bixbyite In<sub>2</sub>O<sub>3</sub>, hydrogen-nitrogen pair (H<sub>i</sub>–N<sub>O</sub>), total spin moment of 1 μB in the +3 charge state and 0 μB in the +2 charge state, with a metastable structure in the +2 charge state
functional: HISS
remark: it has rearranged away from the named sites; one charge is never the lowest (negative U); the pair isn't bound at some charges; such values missed their lab check
Franck-Condon photoionization energy for electron release from charge +2: 3.10 eV

amorphous In-Ga mixed oxide with a molar In-to-Ga ratio of 1:2, Ga atom (bonded to 4 O; 2.60 Å from the defect) at interstitial H (charge +1; as a hydroxyl; nearest metals Ga at 2.6 Å, Ga at 2.6 Å, Ga at 2.7 Å, Ga at 3.1 Å and In at 3.3 Å)
functional: HSE06 on r²SCAN geometries
remark: such values missed their lab check; a learned potential made the glass; includes a lasting rearrangement of the glass
⁷¹Ga NMR quadrupolar coupling parameter C_Q: -29.4 MHz

hydroxylated β-Ga2O3(010), with 5.8 terminal OH and 5.8 bridging OH per nm², C atom (in C4H10Ga; bonded to 2 H, C and Ga; C-C 1.54 Å, C-Ga 1.97 Å) of the adsorbed product of the step O-H* + GaEt3 → O-GaEt2* + C2H6, coverage 0.73 per nm²
functional: r²SCAN ΔSCF on r²SCAN+rVV10 geometries
remark: its lab check passed, but had no case like this; the product may have lower forms
C 1s binding energy (referenced to the vacuum level of the adsorbate-free surface, calibrated to one measured line): 288.47 eV

elementary step HCOOH* + * → CHOH* + O* on Pt(111)
functional: r²SCAN+rVV10//rev-vdW-DF2
remark: the same calculation in rev-vdW-DF2 missed its lab check
energy barrier for the surface reaction from the adsorbed initial state: 1.43 eV
TS energy vs. gas-phase reactant: 0.61 eV

bare rutile-phase TiO<sub>2</sub> (110) substrate, surface Ti atom (bonded to 5 O, and to F of the adsorbate; 1.2 Å below the adsorbate-free surface's top heavy atom; one of 2 alike) beside reacted MoF6 (split into F4MoO (with O from the slab, on O and Ti) and 2 × F (on Ti)), coverage 0.87 × 10¹⁴ cm⁻²
functional: r²SCAN ΔSCF on r²SCAN+rVV10 geometries
remark: its lab check passed, but had no case like this; its calibration, in a metal, may not carry over; other products may be lower; less sure for a transition metal in a compound
Ti 2p3/2 binding energy (referenced to the vacuum level of the adsorbate-free surface, calibrated to one measured line): 463.69 eV

SiH<sub>3</sub>CH<sub>3</sub>(ads) → CH<sub>3</sub>(ads) + SiH<sub>3</sub>(ads) on TaSi<sub>2</sub>(10-12) (Si termination, Br precoverage 7.9 nm⁻²), 1.53 nm² surface supercell
functional: optB88-vdW//rev-vdW-DF2
remark: the same calculation in rev-vdW-DF2 missed its lab check on clean surfaces' barriers; the layer has a lower arrangement that the search missed; the surface itself rearranges; the layer rearranges into a higher form than its reference, and a lower one may exist; may include a further rebuilding of the surface; the clean surface's value is doubtful
ΔΔE_TS (covered − clean, each vs. gas phase): 3.22 eV

adsorbate-free MgO(100), ordered monolayer of the alcohol C4H10O (R-OH → RO* + H*, R = butyl, H* on a surface anion), molecular coverage 3.79 nm⁻², 1 per periodic cell
functional: optB88-vdW on rev-vdW-DF2 geometries
remark: not checked against measurements; protons moved, so the layer isn't quite the equation's product
per-molecule reaction energy ΔE<sub>r</sub> (from the uncoated surface and gaseous reactant, ΔE<sub>r</sub> < 0 favorable): -1.17 eV

amorphous Ga-Zn mixed oxide with a molar Ga-to-Zn ratio of 2:1, Zn atom (neighbours O at 1.92, 2.07, 2.08 and 2.11 Å; nearest metal Zn at 2.86 Å; 4.23 Å from the defect) at an O vacancy holding one H (charge 0; as H on metal; the missing O was bonded to 2 Ga and 1 Zn; nearest metals Zn at 1.7 Å, Ga at 2.1 Å, Ga at 2.5 Å, Ga at 3.0 Å and Ga at 3.2 Å)
functional: DFT-r2SCAN
remark: not checked against measurements; a learned potential made the glass; it may ionize in a larger cell; the isotropic part lacks core polarization; this form is never the stable one in HSE06
contact hyperfine coupling to the Zn-67 nucleus: 6.9 MHz
principal value of A(⁶⁷Zn) with the smallest magnitude: 6.8 MHz
principal value of A(⁶⁷Zn) with the second-largest magnitude: 6.9 MHz
largest-magnitude principal component of the zinc-67 hyperfine interaction: 7.1 MHz

N dangling bond (backed by two Si) with added OH near the interface of nitrided SiO2 on Si(001), d<sub>int</sub> = 2.0 Å (in a-SiO<sub>2</sub>, from interface #2)
functional: DFT-HSE06
remark: one site in one model; the site was built around H, so may be tight; a lower structure may be missing; not checked against measurements
binding energy (positive if bound) relative to a free OH radical, charge 0 before and after: 2.52 eV
E<sub>b</sub>(OH) relative to the isolated OH radical, E<sub>b</sub> > 0 if bound, E<sub>F</sub> = E<sub>V</sub> of Si: 2.29 eV
E<sub>b</sub> relative to an isolated OH radical (positive if bound), E<sub>F</sub> at midgap of Si: 1.72 eV
binding energy (positive if bound) relative to a free OH radical, Fermi level at the CBM of Si: 1.16 eV

LaF3(0001), ligand transfer F* + NbCl5 → Cl* + NbFCl4, which hands Cl to a top La atom (originally bonded to 9 F), 1.33 nm² cell
functional: r²SCAN+rVV10
remark: not checked against measurements
ΔE<sub>min</sub> of the bound states found relative to the separated reactants: -2.28 eV
E(separated products) − E(most strongly bound state found): 1.88 eV

Si2 V1 (P6<sub>2</sub>22), C40 structure, uniaxial tension along [0001], all other stress components relaxed
functional: DFT-PBEsol
Cauchy stress at 1% tensile strain: 4.15 GPa
Cauchy stress at 2.5% tensile strain: 9.85 GPa
Cauchy stress at 5% tensile strain: 17.9 GPa
Cauchy stress at 7.5% tensile strain: 24.3 GPa
Cauchy stress at 10% tensile strain: 29.3 GPa
Cauchy stress at 12.5% tensile strain: 33.1 GPa

amorphous Ga-Zn oxide (Ga:Zn = 5:1), Ga atom (bonded to 4 O; 2.45 Å from the defect) at interstitial H (charge +1; as a hydroxyl; nearest metals Ga at 2.4 Å, Ga at 2.4 Å, Ga at 2.5 Å, Ga at 2.9 Å and Zn at 3.1 Å)
functional: DFT-r2SCAN
remark: such values missed their lab check; a learned potential made the glass
⁷¹Ga NMR quadrupolar coupling parameter C_Q: 14.0 MHz
quadrupolar asymmetry parameter η<sub>Q</sub>: 0.89

clean Ru(0001), band of the in-plane vibration of H bonded to three Ru (the higher in wavenumber of 2 such; one mode per cell) at the reacting site after the step NMe2* → MeN=CH2* + H* (earlier: NMe2 is adsorbed alone), 1.0 nm² supercell
functional: r²SCAN+rVV10
remark: not checked against measurements; the product may have lower forms
out-of-plane IR intensity per cell: 0.5 km/mol

rhombohedral LaAlO<sub>3</sub>, aluminum-site zinc, charge -1, atom: Al with 6 O at 1.83 to 1.92 Å, 3.8 Å from the defect
functional: HSE06 ΔSCF on r²SCAN geometries
remark: such values missed their lab check, which had only other elements
ΔBE(Al 2p) vs. defect-free bulk: -0.28 eV

hydroxylated α-Al2O3(0001), with 15.3 bridging OH per nm², reaction O-H* + MnCp2 → O-Mn(C5H5)* + CpH (first ligand exchange), 1.37 nm² cell
functional: RPBE//r²SCAN+rVV10
remark: not checked against measurements
pre-reaction adsorption energy, negative when bound: -0.50 eV
E<sub>rxn</sub> (separated products vs. separated reactants): 0.89 eV
reaction energy at the most stable site found, from separated reactants to separated products: -0.20 eV
pre-desorption reaction energy, from separated reactants to adsorbed products: 1.01 eV
ΔE<sub>des</sub> of the gaseous product: -0.12 eV

antipolar orthorhombic (Pbca) ZrO<sub>2</sub> doped with 3.12 cat.% Be, charge-compensated by oxygen vacancies on 1.56% of the O sites, ε<sub>xx</sub> = ε<sub>yy</sub> = 0% referred to the polar phase's (111) plane, this phase's own lowest-energy orientation, one SQS realization, Zr<sub>31</sub>BeO<sub>63</sub>
functional: DFT (LDA)
remark: not checked against measurements
pseudocubic short-axis length: 5.001 angstrom
b<sub>pc</sub> (a<sub>pc</sub> ≤ b<sub>pc</sub> ≤ c<sub>pc</sub>): 5.041 angstrom
longest pseudocubic lattice constant: 5.217 angstrom

EtNH2 adsorbed on Si(111), with one H on each top Si atom, associative (non-dissociative) adsorption at 0.87 nm⁻²
functional: ωB97M-V//r²SCAN+rVV10
remark: not checked against measurements
electronic adsorption energy ΔE<sub>ads</sub>, exothermic negative: -0.27 eV

Al2 Au1 (Fm-3m), isolated [100] nanowire with a diameter of 1.17 nm, made, Al<sub>24</sub>Au<sub>12</sub> per period, 36 atoms in total
functional: DFT-r2SCAN
remark: partly reconstructed from the ideal cut
average bond length change upon relaxation from the ideal cut: -0.2 %
max. NW cross-sectional width (nucleus to nucleus): 11.2 angstrom

amorphous 1:4:1 indium-gallium-zinc oxide, O atom (bonded to 1 In and 2 Ga; 2.98 Å from the defect) at an O vacancy (charge +2; the missing O was bonded to 2 Ga and 1 Zn; nearest metals Ga at 1.9 Å, Zn at 2.1 Å, Ga at 2.6 Å, Ga at 3.4 Å and Ga at 3.4 Å)
functional: LAK on r²SCAN geometries
remark: such values missed their lab check; a learned potential made the glass; includes a lasting rearrangement of the glass
¹⁷O C_Q: 4.50 MHz

amorphous In-Ga-Zn oxide (In:Ga:Zn = 5:1:6), Zn atom (bonded to 4 O; 3.74 Å from the defect) (the higher in shift of 2 such) at interstitial H (charge -1; as a hydroxyl; nearest metals Zn at 2.5 Å, Zn at 2.6 Å, Ga at 2.7 Å, In at 2.7 Å and In at 2.8 Å)
functional: DFT-r2SCAN
remark: not checked against measurements; a learned potential made the glass; it may ionize in a larger cell; metals trap two of the electrons, and in HSE06 such forms are almost never as stable as charge +1; includes a lasting rearrangement of the glass; without the cell's charged background, about 0.2 eV higher per unit of positive charge; with the core hole its sign may differ
ΔE<sub>B</sub>(Zn 1s, initial state) with respect to the pristine-film Zn average: -0.03 eV
Zn 1s BE shift (initial state only, same atom, defective minus pristine): 0.11 eV

aqueous cleavage of the Si-C bond of Si(OH)2F-CH2SiH3 (a cluster model of SiC or SiCO) by water (helped by ethylenediamine), extra explicit waters: 3, etchant: 1 M, mechanism: associative, path: alternative to the lowest found
functional: ωB97M-V/C-PCM//B3LYP-D4
remark: this method missed its lab check
ΔG‡(25 °C, largest rise from reactants or any earlier minimum): 122.8 kJ mol⁻¹

HfSiO4 (I41/amd), B on Si's site next to Si on Hf's site, charge -2, spin 1/2, about Cs symmetry, nucleus: O with 1 Si at 1.60 Å and 1 Hf at 2.17 Å, 2.28 Å from the atom with the most spin
functional: r²SCAN on HSE06 geometries
¹⁷O nuclear quadrupole coupling e²Qq/h: 2.73 MHz
spin-up minus spin-down electron count in the atom's Voronoi cell: 0.068 electrons

polar Pca2₁ HfO<sub>2</sub> with cation-site fractions of 3.12% Ca and 6.25% Ta, fully relaxed at zero stress, one Hf<sub>29</sub>Ta<sub>2</sub>CaO<sub>64</sub> special quasirandom structure, uniform switching path that exchanges the polar and spacer layers
functional: DFT (LDA)
remark: the same calculation in r2SCAN+rVV10 missed its lab check; another path to the same state is lower; real films switch at far lower fields
intrinsic E<sub>c</sub> from the steepest slope of the path (forward): 18.9 MV/cm
theoretical intrinsic coercivity from the steepest slope of the polarization-reversal path, backward: 18.7 MV/cm

diffusion of the O interstitial or interstitialcy along the Σ5 (310)[001] symmetric tilt grain boundary in rock-salt TiN
functional: RPBE
remark: not checked against measurements
[001] migration barrier: 2.54 eV
[1-30] migration barrier: 2.37 eV
excess migration barrier over bulk for the easiest direction: 1.49 eV
migration barrier in the easiest direction minus the bulk's, plus the segregation energy: -2.93 eV